Rb₂ZnSnTe₄ (I-42m), -1% uniaxial strain along [001] by DFT-r2SCAN → volume 35.8 Å3/atom
Hf₂Co₂Zn (P4/mbm) by DFT-r2SCAN → calculated bandgap 0.00 eV
Pb₂MgZnSe₄ (Pm) by DFT-HSE06 → ΔEf -0.77 eV/atom
RbScSSe (R3m) by DFT-PBEsol → reciprocal of the direction-averaged inverse hole effective mass 0.417 m_e, arithmetic mean of the Voigt and Reuss shear moduli 29.32 GPa, Young's modulus (Voigt–Reuss–Hill average) 72.96 GPa, elastic stiffness constant C11 87.64 GPa, elastic stiffness constant C12 25.31 GPa
Cs₂GaH₄F (P4/mmm) by SevenNet-0 (machine-learned potential) → ΔEf -0.69 eV/atom
MnRhAsO (Pmmn), spins up-down-up-down by DFT-HSE06 → maximum spin magnetic moment on a single atom 4.301 Bohr magnetons
calcium squarate (I4₁/amd), +0.8% uniaxial strain along [100] by DFT-HSE06 → calculated min. direct gap 5.581 eV, ΔE vs. the undeformed cell 0.162 meV atom⁻¹, applied uniaxial stress (σ > 0 for tension) 0.773 GPa
Pb3Hg2Zn3S8 (P3m1) by PET-OMat-S (machine-learned potential) → volume 27.0 Å3/atom
SbFeO₃ (R3c) by DFT-r2SCAN (remark: not the ground state) → maximum spin magnetic moment on a single atom 4.074 Bohr magnetons
Ca3Ag4In2 (C2/m) by SevenNet-l3i5 (machine-learned potential) → bulk modulus B0 45 GPa
UPd₂Ga₃ (P6/mmm) by DFT-HSE06 (remark: not the ground state) → density of electronic states g(E) within roughly 0.2 eV on either side of the Fermi level 0.287 states/eV per atom, spin polarization ratio near the Fermi energy -6.20 %, maximum spin magnetic moment on a single atom 2.506 Bohr magnetons; vs experiment: UPd2Ga3 (BaB2Pt3 type, P63/mmc): ordered moment = 0.5 μB (for U, neutron diffraction)
β-HgS (F-43m), +2.4% uniaxial strain along [110] by SevenNet-l3i5 (machine-learned potential) → ΔE vs. the undeformed cell 1.868 meV atom⁻¹, applied uniaxial stress (σ > 0 for tension) 0.929 GPa